DFT results

Task: estimate the PBEsol + non-self-consistent spin-orbit coupling on rescaled r2SCAN geometries result for a freestanding [110]-oriented nanowire, 0.43 nm in diameter, of Mo$_{3}$Si (trimolybdenum silicide) (Pm$\bar{3}$n, #223) (7 atoms per unit cell, composition Mo$_{5}$Si$_{2}$, T = 300 K, transport along the wire axis) (remark: not checked against measurements; functionals differ widely on its moments).
Answer: ballistic conductance for a Fermi level shift of -0.2 eV 0.0557 G₀, ballistic conductance for a Fermi level shift of -0.1 eV 0.0012 G₀, ballistic conductance for a Fermi level shift of +0.1 eV 0.0016 G₀ and ballistic conductance for a Fermi level shift of +0.2 eV 0.0697 G₀

Task: estimate the PBE0-D3(BJ) on r2SCAN+rVV10 geometries result for the reaction Si-C + H2S → Si-SH + H-C of one molecule with one Si-C bond in amorphous Si$_{40}$C$_{44}$H$_{60}$ (SiC:H, [H] = 42 at.%) (at a 1.89 Å bond chosen for low product energy, attacked Si: 4 C, leaving C: 1 H + 3 Si at 84°, 113° and 116° to the bond) (remark: barely checked against measurements; the glass is a bond-switching model; probably about 0.2 eV too low, to judge by coupled cluster on molecules; the highest of 2 saddles).
Answer: E(TS) − E(free molecule) − E(empty glass) 1.79 eV and activation energy relative to the molecule's lowest-energy state next to the bond 1.79 eV

Task: estimate the LAK on r2SCAN geometries result for a Zn atom (with a share of the trapped electrons; neighbours O at 1.94, 1.99 and 2.09 Å; nearest metal Ga at 2.45 Å; 1.84 Å from the defect) at an O vacancy (charge 0; the missing O was bonded to 1 In, 1 Ga and 1 Zn; nearest metals Ga at 1.7 Å, Zn at 1.8 Å, Zn at 2.6 Å, In at 2.9 Å and Ga at 3.7 Å) in amorphous In-Ga-Zn oxide (In:Ga:Zn = 2:1:2) (remark: such values missed their lab check; a learned potential made the glass; the sign means little, as η is near 1).
Answer: C_Q (e²qQ/h) of ⁶⁷Zn 16.9 MHz and electric field gradient asymmetry parameter 0.90

Q: What does LAK on r2SCAN+rVV10 geometries give for 2H-stacked WSe$_{2}$ (P63/mmc) in which vanadium substitutes for 4.17% of the tungsten atoms (impurity density 6.7×10²⁰ cm⁻³) (layered bulk, periodic dopants (q = 0), undoped r2SCAN+rVV10 cell, w/o SOC) (remark: the same calculation in HSE06 missed its lab check)?
A: The Drude effective mass for an equal density of holes in the rigid bands of the undoped host is 0.829 m0 and the unscreened plasmon energy of the undoped host at matched hole density in the rigid-band approximation (RBA) is 1.06 eV.